DFT results

When a neutral Ge vacancy (site 3 of 14) in SnGe14Si (P3m1) (64-atom cell, from the pure elements) is calculated with optB88-vdW (remark: doubtful: it includes the strain energy of another functional's geometry), the energy of formation is 1.15 eV.
When a (110) slab of monoclinic Ag8In3 (C2/m) (7.4-Å-thick slab) is calculated with LDA, the vacuum work function is 4.59 eV.
When a (10-10) slab of hexagonal Ni5Al (P-62m) (11.2-Å-thick slab) is calculated with MACE-MPA-0 (machine-learned potential), the γ_surf is 2.88 J m-2.
We ran HSE06 on a Va_O⁰ center (site 4 of 12) in triclinic BaPdI4O12 (P1) (36-site supercell) and found that its mean outward relaxation of the nearest neighbours around the defect is -0.186 Å and its largest displacement of a host atom is 0.328 Å.
We ran r2SCAN on a Pb_La center (site 2 of 2) in triclinic La2W2O9 (1 out of 4) and found that its energy of substitution is 8.44 eV.
We ran MS1 on tetragonal TiNbAu8 (P4/m) and found that its theoretical bandgap is 0.00 eV.
We ran r2SCAN+D3(BJ) on a two-dimensional (2D) nanosheet of trigonal YSiTe3 (P-31m) (1 ML) and found that its electron effective mass is 0.39 m0.
When a Sc_Rh⁰ center in cubic ScRhNi4 (F-43m) (24-site supercell) is calculated with PBEsol+DMFT, the max. long-lived d moment (PM state) is 0.174 μB and the maximum short-time (τ = 0) d-shell moment is 1.190 μB.
When a Sb_Fe center in cubic FeSi (Pm-3m) (1 out of 16) is calculated with r2SCAN, the average DOS within approximately ±0.4 eV of the Fermi level is 0.422 states/eV per atom, the spin polarization ratio near the Fermi energy is 50.56 %, the total spin magnetic moment of the cell is 2.925 μB and the max. atomic spin moment m_s is 0.776 μB.
We ran LDA on a Va_Mg⁰ center (next to 2 Cu, 2 La and 8 Mg) in hexagonal Mg4LaCu (P-62m) (relative to the pure elements, supercell of 54 atoms) (remark: doubtful: it includes the strain energy of another functional's geometry) and found that its energy of formation is 1.36 eV.
When Hf4AuSiC2 (Amm2) is calculated with LDA (VWN), the theoretical bandgap is 0.00 eV.
We ran rVV10 on Cu substituting for Ge in MnGaGe (P4/nmm) (1 in 8) (remark: doubtful) and found that its total spin magnetic moment of the cell is 14.63 μB.
When a Sc_Y center in orthorhombic Y2Pt3CuGa4 (C222) (1 out of 6) is calculated with HSE12s (remark: doubtful: the cells may differ in a second way, such as a distortion that only some of them made, so their differences needn't come from the stated change), the average DOS within approximately ±0.4 eV of the Fermi level is 0.414 states/eV per atom.
We ran r2SCAN on a (001) slab of orthorhombic VPt5Ni6 (Immm) (16.9-Å-thick slab) and found that its average DOS within approximately ±0.2 eV of the Fermi level is 1.357 states/eV per atom.
We ran r2SCAN+rVV10 on a Pd_Ag center in tetragonal AgAl4 (I4/mmm) (1 out of 5) (remark: doubtful) and found that its average DOS within approximately ±0.4 eV of the Fermi level is 0.300 states/eV per atom.
We ran r2SCAN on a (110) film of Ba4Mg5Y (about 12 Å thick (on the ordered crystal's own axes), with La for the outermost Ba) and found that its vacuum work function is 3.30 eV.
When a (001) slab of tetragonal BaCaPb (P4/nmm) (8.4-Å-thick slab) is calculated with N12-SX, the theoretical bandgap is 0.43 eV.
We ran PET-OMat-S+D3(BJ) (machine-learned potential) on a Te_Ti⁰ center in monoclinic CsTiTe2 (C2/c) (relative to the pure elements, supercell of 32 atoms) and found that its energy of formation is 1.67 eV.
When N substituting for S (site 1 of 6) in TaW2S6 (Cm) (1 in 30) is calculated with LDA (remark: doubtful: the average over energy may be far from the value at the Fermi level itself, and can even change the other way), the average DOS within approximately ±0.4 eV of the Fermi level is 0.317 states/eV per atom.
When a F_i⁰ center in monoclinic Rb2OsF2Cl4 (C2/m) (36-site supercell) is calculated with r2SCAN+D3(BJ), the total spin magnetic moment of the cell is 9 μB and the max. atomic spin moment m_s is 1.264 μB.
When Fe5Si (P-3m1) is calculated with WC (remark: doubtful: it includes the strain energy of another functional's geometry), the enthalpy of formation is -0.23 eV/atom.
We ran HSE06 on a Va_In⁰ center in cubic Ti3In (Pm-3n) (32-site supercell) and found that its average DOS within approximately ±0.4 eV of the Fermi level is 0.977 states/eV per atom.
We ran HSEsol on trigonal MgAcReO6 (P312) and found that its theoretical bandgap is 3.09 eV.
We ran HLE17 on a S_P center (next to 1 Al and 3 In) in rhombohedral In2Al5P2As5 (R3m) (with 12.5% sulfur) and found that its theoretical width of the largest electronic gap close to E_F is 0.934 eV and its theoretical energy separation between the highest filled and lowest empty states is 0.000 eV.